Calculated properties

crystal & system & functional & remark & result \\
\hline
underdense amorphous InGaZnO$_{4}$ of density 4.75 g/cm³ & O atom (bonded to 1 In and 2 Zn at 1.91 to 2.06 Å), defect-free, quenched sample 5 & LAK on r2SCAN geometries & such values missed their lab check; a learned potential made the glass & quadrupole coupling C_Q of ¹⁷O 4.95 MHz \\
AlMeCl2 adsorbed on α-cristobalite SiO2(101) with 2.4 OSiMe3 and 2.4 OH per nm² & coverage 0.61 per nm², intact & r2SCAN+rVV10 & distant slab atoms move, so it may depend on the cell's size; one of several forms of this termination & net Bader charge on the adsorbate 0.04 e; vacuum level shift on adsorption 0.41 eV \\
Ge-doped, O-deficient polar orthorhombic Pca2_1 ZrO$_{2}$ with Ge on 6.25% of cation sites and uncompensated vacancies on 1.56% of O sites & stress-free, one quasi-random Zr30Ge2O63 cell, single domain, axis 1 the long one and 3 along the polarization as counted from fluorite & r2SCAN+rVV10 & - & clamped-ion piezoelectric constant e33 0.63 C/m²; internal-strain part of the piezoelectric constant e33 -2.44 C/m²; clamped-ion elastic constant C33 418 GPa \\
self-localized holes in the peroxide configuration (q = +2) in an amorphous In-Zn-O network with 2 In to every 1 Zn & on atoms within a few Å of an O site at the top of the valence band, originally bonded to Zn at 1.89 Å, Zn at 1.90 Å, Zn at 1.94 Å, Zn at 2.02 Å & HSE06 & a learned potential made the glass; not checked against measurements, and a related check on crystals missed; one site in one model & transition level below conduction band (+2/0) 1.12 eV; transition level above valence band (+2/0) 0.76 eV \\
amorphous In-Ga-Zn oxide (In:Ga:Zn = 1:3:6) & O atom (bonded to 3 Zn; 3.41 Å from the defect) at an O vacancy (charge 0; the missing O was bonded to 2 Ga and 2 Zn; nearest metals Ga at 1.4 Å, Ga at 1.6 Å, Zn at 2.1 Å, Zn at 2.5 Å and Zn at 3.3 Å) & r²SCAN & not checked against measurements; a learned potential made the glass; with the core hole its sign may differ & initial-state O 1s binding-energy shift (relative to its element's mean in the defect-free film) -0.66 eV; initial-state O 1s binding-energy shift (relative to the same atom without the defect) 0.03 eV \\
gaseous OsH3 & name: osmium trihydride & B2GP-PLYP-D3(BJ)//ωB97X-D3(BJ) & not checked against measurements; a ground state's spin is unsure & adiabatic electron affinity 1.12 eV; anion vertical detachment energy 1.99 eV \\
bilayer-stepped 4H-SiC(000$\bar{1}$), otherwise H-saturated & reaction PH3(g) → PH2* + H* (dissociative adsorption; PH2 goes to the Si atom and H to the C atom) at an atom of a step's edge and the lower terrace's nearest (bare Si and bare C), 2.62 nm² cell & r2SCAN+rVV10 & - & zero-point correction to the activation barrier (from the adsorbed state) -0.05 eV; zero-point correction to the transition-state energy (relative to the separated reactants) 0.08 eV; zero-point correction to the adsorption energy before reaction 0.13 eV; zero-point correction to the reaction energy (from the separated reactants to the product) 0.17 eV \\
tetragonal (P42/nmc) HfO2 with Nb on 6.25% of the cation sites and N on 3.12% of the anion sites & stress-free, one quasi-random Hf30Nb2O62N2 cell & HSE06 & the same calculation in r2SCAN+rVV10 missed its lab check; the tetragonal cell is distorted, and is tetragonal only on average; the cell is held, and may deform if free; functionals disagree widely & mean static permittivity (at fixed strain) 28.6; lowest principal static permittivity (at fixed strain) 17.4; middle principal static permittivity (at fixed strain) 26.6; highest principal static permittivity (at fixed strain) 41.8 \\
Zr-site vacancy at the Si/Zr-terminated surface of the CrB-type ZrSi(111) slab & ideal cut, lowest-energy termination & r2SCAN + transition-state theory with r2SCAN vibrations & this method missed its lab check on pure metals' adatoms; the path runs obliquely to this direction & log10 of the defect's own diffusion coefficient in cm²/s at 300 °C (across [1-10]) -25.1; log10 of the surface mass-transport diffusivity δD in cm³/s at 100 °C (across [1-10], stoichiometric crystal) -62.2; log10 of the surface mass-transport diffusivity δD in cm³/s at 300 °C (across [1-10], stoichiometric crystal) -43.8; log10 of the surface mass-transport diffusivity δD in cm³/s at 400 °C (across [1-10], stoichiometric crystal) -38.7 \\
bare Ru(0001) slab & reaction SiMe2(tBu)(NMe2) → SiMe2(tBu)* + NMe2* (SiMe2(tBu)(NMe2) = (tert-butyl)(dimethylamino)dimethylsilane), 1.01 nm² cell, gas at 10 Pa & transition-state theory on rev-vdW-DF2//r2SCAN+rVV10 & this method missed its lab check on sticking probabilities; a lower path may exist; crowded by its periodic images; with estimated vibrations & log10 of the rate constant of the reaction from the adsorbed state in s⁻¹ (250 °C) 1.2 \\
amorphous phase of In-Ga-Zn-O with 1:3:2 cation stoichiometry & Ga atom (bonded to 4 O; 3.85 Å from the defect) at an O vacancy holding one H (charge -1; as H on metal; the missing O was bonded to 2 Ga and 1 Zn; nearest metals Zn at 1.2 Å, Ga at 1.8 Å, Ga at 2.2 Å, Zn at 3.1 Å and Zn at 3.6 Å) & r²SCAN & such values missed their lab check; a learned potential made the glass; metals trap two of the electrons, and in HSE06 such forms are almost never as stable as charge +1; includes a lasting rearrangement of the glass & quadrupole coupling C_Q of ⁷¹Ga -22.8 MHz; field-gradient asymmetry η 0.17 \\
m-zirconium dioxide & Mo$_\text{Zr}$, net spin 2 μB at charge 0 and 3 μB at charge -1 & DD-r2SCAN + one-dimensional multiphonon theory with HSE06 coupling & from an extrapolated curve; such values missed their lab check badly, and real capture can be far faster & direct multiphonon capture cross-section at 300 K (electron capture at charge 0) 3.8e-16 cm² \\